Simulation summary

isolated Cu adatom on 2 ML of pseudomorphic Nb on Ta(110) / transition-state theory on PBEsol with r²SCAN+rVV10's prefactor (remark: not checked against measurements; the added element's arrangement is assumed) / surface-diffusion hop rate per path, lowest-barrier direction, 25 °C 1.8e+07 s⁻¹ / surface-diffusion hop rate per path, lowest-barrier direction, 100 °C 1.7e+08 s⁻¹ / surface-diffusion hop rate per path, lowest-barrier direction, 250 °C 2.1e+09 s⁻¹ / surface-diffusion hop rate per path, lowest-barrier direction, 400 °C 8.5e+09 s⁻¹
single Co adatom on the Co/Mo(110) surface alloy with 25% Co in the top layer / transition-state theory on r²SCAN+rVV10 with PBEsol's prefactor (remark: not checked against measurements; the added element's arrangement is assumed) / surface-diffusion hop rate per path, lowest-barrier direction, 25 °C 13 s⁻¹ / surface-diffusion hop rate per path, lowest-barrier direction, 100 °C 2600 s⁻¹ / surface-diffusion hop rate per path, lowest-barrier direction, 250 °C 1.1e+06 s⁻¹ / surface-diffusion hop rate per path, lowest-barrier direction, 400 °C 3e+07 s⁻¹
a single Hf adatom on bare TiN(100) / transition-state theory on RPBE with r²SCAN+rVV10's prefactor (remark: the same calculation in r2SCAN+rVV10 missed its lab check on barriers; the program warned about an electronic state) / surface-diffusion hop rate per path, lowest-barrier direction, 25 °C 2.3e+08 s⁻¹ / surface-diffusion hop rate per path, lowest-barrier direction, 100 °C 1.2e+09 s⁻¹ / surface-diffusion hop rate per path, lowest-barrier direction, 250 °C 8.6e+09 s⁻¹ / surface-diffusion hop rate per path, lowest-barrier direction, 400 °C 2.5e+10 s⁻¹
single Co adatom on one layer of pseudomorphic Pd on Ru(0001) / transition-state theory on PBEsol with r²SCAN+rVV10's prefactor (remark: not checked against measurements; the added element's arrangement is assumed; only a scale, as the barrier is under 3 kT) / surface-diffusion hop rate per path, lowest-barrier direction, 100 °C 1.2e+11 s⁻¹ / surface-diffusion hop rate per path, lowest-barrier direction, 250 °C 2.7e+11 s⁻¹ / surface-diffusion hop rate per path, lowest-barrier direction, 400 °C 4.2e+11 s⁻¹
single copper adatom on one pseudomorphic layer of Cu on Rh(111) / transition-state theory on RPBE with PBEsol's prefactor (remark: not checked against measurements; the added element's arrangement is assumed; only a scale, as the barrier is under 3 kT) / surface-diffusion hop rate per path, lowest-barrier direction, 25 °C 1.2e+11 s⁻¹ / surface-diffusion hop rate per path, lowest-barrier direction, 100 °C 2.1e+11 s⁻¹ / surface-diffusion hop rate per path, lowest-barrier direction, 250 °C 4.2e+11 s⁻¹ / surface-diffusion hop rate per path, lowest-barrier direction, 400 °C 6.1e+11 s⁻¹
Ir monomer on Cu(100) / transition-state theory on r²SCAN+rVV10 (remark: this method missed its lab check on barriers) / surface-diffusion hop rate per path, lowest-barrier direction, 25 °C 3.3e-07 s⁻¹ / surface-diffusion hop rate per path, lowest-barrier direction, 100 °C 0.0022 s⁻¹ / surface-diffusion hop rate per path, lowest-barrier direction, 250 °C 48 s⁻¹ / surface-diffusion hop rate per path, lowest-barrier direction, 400 °C 12000 s⁻¹
a single P adatom on Ir(111) / transition-state theory on RPBE with r²SCAN+rVV10's prefactor (remark: the same calculation in r2SCAN+rVV10 missed its lab check on barriers) / surface-diffusion hop rate per path, lowest-barrier direction, 25 °C 23000 s⁻¹ / surface-diffusion hop rate per path, lowest-barrier direction, 100 °C 1.1e+06 s⁻¹ / surface-diffusion hop rate per path, lowest-barrier direction, 250 °C 9.3e+07 s⁻¹ / surface-diffusion hop rate per path, lowest-barrier direction, 400 °C 1.1e+09 s⁻¹
lone Ru adatom on the bare (010) face of NiSi (space group No. 62 in the Pnma setting, b shortest) / transition-state theory on RPBE with r²SCAN+rVV10's prefactor (remark: the same calculation in r2SCAN+rVV10 missed its lab check on barriers; probably depends on the cell's size; the thin slab distorts; the surface is metastable, as it has a lower form) / surface-diffusion hop rate per path, lowest-barrier direction, 25 °C 9.2e-18 s⁻¹ / surface-diffusion hop rate per path, lowest-barrier direction, 100 °C 9e-12 s⁻¹ / surface-diffusion hop rate per path, lowest-barrier direction, 250 °C 6.1e-05 s⁻¹ / surface-diffusion hop rate per path, lowest-barrier direction, 400 °C 0.37 s⁻¹